Simulation summary

At the r2SCAN+rVV10 level, Fm-3m Pt(100) on P21/c SrNb2O6(101) shows a d_min (film–substrate) of 2.03 Å and an interfacial dipole energy of 0.673 eV.

At the r2SCAN+rVV10 level, orthorhombic calcium zirconate (100) covered by orthorhombic indium monosulfide (100), lattice match 2 shows a work of separation (WoS) of 0.783 J/m^2, a d_min (film–substrate) of 2.05 Å and an interfacial dipole energy of 1.13 eV.

According to r2SCAN+D4, Bi4Se3S3 [R3m, No. 160] has an enthalpy of formation of -0.4 eV atom⁻¹.

According to r2SCAN+rVV10 with HSE06 band edges, the cubic barium selenide (100)/hexagonal molybdenum diselenide (0001) heterointerface has an Ev(film) - Ev(substrate) of 0.102 eV and an Ec(film) - Ec(substrate) of 1.37 eV.

According to r2SCAN+rVV10, trigonal palladium thiophosphate (0001) covered by hexagonal molybdenum diselenide (0001) has a work of separation (WoS) of 0.116 J/m^2, a d_min (film–substrate) of 3.54 Å and an interfacial dipole energy of 0.0551 eV.

According to HSE06 with r2SCAN's spin-orbit shift, SiH on Sb2Te3 has a calculated Eg(bottom layer) of 0.718 eV and a calculated Eg(top layer) of 2.91 eV.

According to r²SCAN, η-Hf3N2 [R-3m] has a V/N of 14 A^3/atom.

According to r²SCAN, Ca2Sn3O8 [C2/m] has a V/N of 14 A^3/atom.

At the r2SCAN+rVV10 with HSE06 band edges level, Fm-3m BaTe(100) on Fm-3m SrO(100), fit 2 shows an Ev(film) - Ev(substrate) of 0.996 eV and an Ec(film) - Ec(substrate) of -1.74 eV.

According to r2SCAN+rVV10, cubic gallium phosphide (111)B covered by hexagonal silicon nitride (0001) has a work of separation (WoS) of 2.41 J/m^2, a d_min (film–substrate) of 2.02 Å and an interfacial dipole energy of 0.612 eV.

According to r2SCAN+rVV10, single-layer WSi2N4 contacted by antimony(01-12) has an energy per unit area to separate the interface into unrelaxed slabs of 0.307 J/m^2, a vertical separation dz at the interface of 3.52 Å, a WF of the contact of 4.13 eV and a change in E_vac after adding the 2D layer of -0.225 eV.

According to HSE06 with r2SCAN's spin-orbit shift, a WTeSe/tin diselenide van der Waals heterostructure has a calculated Eg(bottom layer) of 1.45 eV and a calculated Eg(top layer) of 1.49 eV.

According to r²SCAN, magnesium on top of In2AsP(001) has an interfacial energy of -0.503 J/m^2.

At the r2SCAN with HSE06 band edges level, a-ZrO2 covered by BeMg (remark: a learned potential made the glass; doubtful) shows a hole barrier height of 4.40 eV.

At the r2SCAN+rVV10 level, cubic nickel disilicide (111) covered by hexagonal titanium(0001) shows a work of separation (WoS) of 3.91 J/m^2, a d_min (film–substrate) of 2.46 Å and a contact potential difference Φ(film) − Φ(substrate) of 0.126 eV.

At the r2SCAN+rVV10 level, tetragonal CdZnTe2(100) [zincblende (110)] covered by tetragonal indium(001) shows a d_min (film–substrate) of 2.85 Å and an interfacial dipole energy of -0.517 eV.

At the r2SCAN+rVV10 level, cubic sodium iodide (100) covered by cubic platinum(100) (remark: this method failed a lab check: work of separation) shows a work of separation (WoS) of 0.898 J/m^2.

At the r2SCAN+rVV10 level, cubic scandium nitride (100) covered by tetragonal zirconia(001) shows a work of separation (WoS) of 1.85 J/m^2, a d_min (film–substrate) of 2.06 Å and an interfacial dipole energy of 1.57 eV.

At the r2SCAN+rVV10 level, hexagonal cadmium bromide (0001) [4H polytype] covered by tetragonal thorium oxysulfide (001) shows a work of separation (WoS) of 0.219 J/m^2, a d_min (film–substrate) of 3.53 Å and an interfacial dipole energy of 0.296 eV.

According to r2SCAN+rVV10, cubic indium phosphide (111)B covered by trigonal praseodymium oxysulfide (0001) has a work of separation (WoS) of 0.967 J/m^2, a d_min (film–substrate) of 2.01 Å and an interfacial dipole energy of -0.212 eV.

According to r2SCAN+rVV10, Pm-3m LaAlO3(110) on Cc Cu2SnS3(010) has a work of separation (WoS) of 1.38 J/m^2, a d_min (film–substrate) of 2.17 Å and an interfacial dipole energy of -1.26 eV.

At the r2SCAN+rVV10 level, Im-3m Li(100) on Fm-3m Pb(100), fit 2 shows a work of separation (WoS) of 1.26 J/m^2, a d_min (film–substrate) of 2.82 Å and a contact potential difference Φ(film) − Φ(substrate) of -0.927 eV.

At the r²SCAN level, Mn5Ge [Cmmm, No. 65] shows a V/N of 15 A^3/atom.

According to HSE06+SOC, In0.6875Ga0.3125As0.8125Sb0.1875/In0.4375Al0.5625As0.8125Sb0.1875 on InP(001) has an Ec(second layer) - Ec(first layer) of 0.658 eV, an Ev(first layer) - Ev(second layer) of 0.356 eV, a calculated Eg(first layer) of 0.301 eV and a calculated Eg(second layer) of 1.32 eV.